Simulation summary

When the PbBrI(001) surface [Pnma, no. 62] (10.6 Å thick film) is calculated with DFT-PBEsol, the EA is 4.26 eV. When the KNaMoO2F4(100) surface [P4/nmm, no. 129] (6.0 Å thick film) is calculated with BEEF-vdW, the EA is 5.02 eV. When the TlCu3Se2(100) surface [C2/m, no. 12] (13.8 Å thick film) is calculated with HISS+SOC, the EA is 3.55 eV. When the Al4PAs3(11-20) surface [P3m1, no. 156] (9.9 Å thick film) is calculated with DFT-r2SCAN, the EA is 3.74 eV. When the Cd4ZnSTe4(100) surface [Imm2, no. 44] (6.7 Å thick film) is calculated with DFT-r2SCAN (remark: doubtful: the cells may differ in a second way, such as a distortion that only some of them made, so their differences needn't come from the stated change), the EA is 3.72 eV. When the low-temperature orthorhombic sodium cyanide(001) surface [Pmmn, no. 59] (4.9 Å thick film) is calculated with HISS, the EA is 1.63 eV. We ran DFT-PBEsol on the rubidium hexaiodopalladate(111) surface [Fm-3m, no. 225] (12.8 Å thick film) and found that its EA is 5.34 eV. We ran optB88-vdW on the (001) surface of BaCrO4 [Cmcm] (15.9 Å film) and found that its EA is 4.24 eV.